rhombohedral Sc<sub>2</sub>InGaO<sub>6</sub> (scandium indium gallium oxide) (No. 146), -2.4% uniaxial strain along [11-20]
functional: DFT-PBEsol
strain averaged over the two transverse directions: 0.877 %

tetragonal Nb<sub>2</sub>O<sub>5</sub> (niobium pentoxide) (No. 139)
functional: DFT-PBEsol
unit-cell parameter a: 5.230 angstrom
length of lattice vector c: 9.613 angstrom
density ρ: 3.357 g/cm^3
average nearest-neighbor distance: 1.905 angstrom
lab value: Nb2O5 (phase not stated): density = 4.47 g/cm³ (given as specific gravity)